Computed values

- ordered LiTa0.5Nb0.5O3 (#146), ε = -3% along [0001], all other strain components zero: optB88-vdW (remark: doubtful) electron effective mass m* 1.57 mₑ
- SnZnS2 (#187): r²SCAN+rVV10 electron effective mass m* 0.77 mₑ
- orthorhombic CaTiO3 (Pnma), +2% biaxial strain in the (001) plane, other dimensions held: r2SCAN electron effective mass m* 0.76 mₑ
- ZnSnO2 (#99): r²SCAN+rVV10 (remark: doubtful) electron effective mass m* 0.54 mₑ
- MgCdHgSe3 (P3m1): PBE electron effective mass m* 0.04 mₑ
- Bi5Sb3Se12 (#6): r²SCAN+D3(BJ) electron effective mass m* 0.37 mₑ
- SnMgSiGeN4 (Cm), -1% biaxial strain in the (001) plane: mBJ electron effective mass m* 0.69 mₑ
- MgTiO3 (#99), at 5 gigapascals: PBE+U electron effective mass m* 0.50 mₑ